formula, case, method, remark, result
formation of MoNCl2* and HCl* from MoNCl3* and H* on the (001) facet of β-Mo2N terminated by both molybdenum and nitrogen, -, r2SCAN+rVV10//rev-vdW-DF2, this method puts whole depositions too far uphill, reaction energy for separately adsorbed reactants and products 2.29 eV
reaction HMe-amd* → Me-amd* + H* on Si-terminated CoSi2(111), "HMe-amd: N,N'-dimethylacetamidine, Me-amd: N,N'-dimethylacetamidinate", r2SCAN+rVV10//rev-vdW-DF2, not checked against measurements, reaction energy for separately adsorbed reactants and products -0.58 eV
CoH(PF3)3* → Co(PF3)3* + H* on Co/Si-terminated CoSi(100), -, optB88-vdW//rev-vdW-DF2, this method puts whole depositions too far uphill, reaction energy for separately adsorbed reactants and products 0.04 eV
surface reaction CCH2CH2C_ads → CCH2CHC_ads + H_ads on single-crystal Ir(111), -, optB88-vdW//rev-vdW-DF2, not checked against measurements, reaction energy for separately adsorbed reactants and products 0.35 eV
Mo(OH)* ⟶ Mo* + OH* dissociation on the Si-terminated (110) facet of Mo3Si, -, rev-vdW-DF2, this method puts whole depositions too far uphill, reaction energy for separately adsorbed reactants and products 0.55 eV
"TiN(111) ending in a complete oxygen layer at the would-be nitrogen sites, with every third O atom bonded to H", "reaction O-H* + MoO2Br2 → O-MoO2Br* + HBr, lateral cell area: 0.93 nm²", rev-vdW-DF2//r2SCAN+rVV10, not checked against measurements; a structure isn't fully relaxed, energy of the adsorbed products relative to the separated reactants -0.23 eV; energy of the separated products relative to the separated reactants -0.18 eV; desorption energy of the gaseous by-product 0.04 eV
SiH2N(CH3)2* → SiHN(CH3)2* + H* on the Si-terminated tetragonal MoSi2(112) surface, -, r2SCAN+rVV10//rev-vdW-DF2, not checked against measurements; the surface itself rearranges, reaction energy for separately adsorbed reactants and products -0.17 eV
Cl–Si bond scission of SiCl* to Cl* + Si* over the Si termination of tetragonal WSi2(112), -, RPBE//rev-vdW-DF2, not checked against measurements, reaction energy for separately adsorbed reactants and products -0.59 eV